{"compound": "Tm2Cd4Zn3", "space_group": "C2/m", "method": "a learned potential, Reuss's bound at 300 K, on a structure that the potential relaxed and DFT didn't", "Reuss-averaged bulk modulus BR at 300 K (ML potential) [GPa]": 65.8}
{"compound": "tetragonal CuGaI4", "space_group": "I-4", "method": "a fit to the RPA's screening (on r2SCAN's bands)", "screening parameter μ [Å⁻¹]": 1.16}
{"compound": "tetragonal AlMoNb2", "space_group": "P42/mmc", "method": "DFT-r2SCAN", "density [g/cm³]": 7.72, "Fermi-level density of states [per eV per atom]": 0.97}
{"compound": "monoclinic mercury(II) orthoarsenate (Hg3(AsO4)2)", "space_group": "P21/c", "method": "r2SCAN+rVV10", "maximum n⁷p²/(ρv) for Brillouin scattering [10⁻⁹ m² s/kg]": 202.1, "pressure derivative of the average refractive index (dn/dP) [10⁻³ per GPa]": 8.57, "maximum stress-optic coefficient [per TPa]": 17.9, "maximum M2 (longitudinal acoustic mode) [10⁻¹⁵ s³/kg]": 11.3}
{"compound": "orthorhombic CuNi2Si6Tb", "space_group": "Cmcm", "method": "DFT-r2SCAN", "formation energy ΔEcp relative to the most competing phases [meV/atom]": 61, "Fermi-level density of states [per eV per atom]": 0.20}
{"compound": "2H-WSeS", "space_group": "P63mc", "method": "DFT-r2SCAN", "magnetic moment [Bohr magnetons per atom]": 0.0}
{"compound": "Li2MgBr4", "space_group": "Pc", "method": "DFT-r2SCAN", "ε∞": 2.67, "lowest zone-centre optical mode frequency [cm^-1]": 38, "highest Γ-point phonon frequency including LO–TO splitting [cm^-1]": 361}
{"compound": "La3VSb5", "space_group": "P63/mcm", "method": "DFT-PBEsol", "mean linear thermal expansion coefficient at 300 K (full QHA, PBEsol) [10⁻⁶/K]": 14.9, "magnitude ratio of negative to positive mode contributions to the CTE at 300 K (PBEsol) [%]": 0.0}
{"compound": "hexagonal InLiZn", "space_group": "P-6m2", "method": "DFT-PBEsol", "calculated energy band gap [eV]": 0.0}
{"compound": "monoclinic ordered K1.5Na0.5AuAs", "space_group": "C2/m", "method": "DFT-HSE06", "calculated direct gap Eg^dir [eV]": 1.34}
{"compound": "Na2MgCl4", "space_group": "Pc", "system": "no spin", "method": "DFT-r2SCAN", "density [g/cm³]": 1.77}
{"compound": "monoclinic Se3Zr2", "space_group": "C2/c", "method": "r2SCAN, from the optical spectrum", "ħω_p (Drude) [eV]": 3.98}
{"compound": "cubic LiZn2", "space_group": "Fd-3m", "method": "DFT-r2SCAN", "enthalpy of formation [eV per atom]": -0.2}
{"compound": "PbNbNBr4", "space_group": "C2", "method": "DFT-HSE06", "calculated direct gap Eg^dir [eV]": 2.40}
{"compound": "MoPN", "space_group": "P63mc", "system": "temperature: 300", "method": "DFT-r2SCAN", "largest eigenvalue of κ_lat (r2SCAN, phonon BTE, T = 300 K) [W/m-K]": 88.82, "r2SCAN-BTE orientationally averaged lattice thermal conductivity at 300 K in the isotopically pure limit [W/m-K]": 93.04, "Γ_4ph/Γ_total of heat-carrying phonons at 300 K (r2SCAN, BTE) [%]": 1, "mean free path above which phonons carry half of the heat at 300 K (Boltzmann transport, r²SCAN) [nm]": 124.6}
{"compound": "CaPdCd2", "space_group": "Cmcm", "method": "DFT-r2SCAN", "solar absorptance αs (flat surface) [%]": 30, "negative of the ratio of the real to the imaginary part of the permittivity at 633 nm": 1.25, "power reflection coefficient at 633 nm [%]": 75, "T_vis (daylight, 10 nm thick film) [%]": 41, "reflectance contrast between polarisations at 633 nm [points]": 15, "avg. imaginary dielectric constant from band-to-band transitions (800–2500 nm)": 36.8}